Computed values

Calculations on cubic VGaSr2O6 in #225 with DFT (r2SCAN) yield a closest V–O contact distance of 1.88 angstrom, a closest Ga–O contact distance of 1.97 angstrom and a closest Sr–O contact distance of 2.72 angstrom.

Calculations on tetragonal RhRu5V2 in #139 with DFT (r2SCAN) yield a shortest Ru–Ru bond length of 2.67 angstrom, a closest V–Rh contact distance of 2.67 angstrom and a closest V–Ru contact distance of 2.67 angstrom.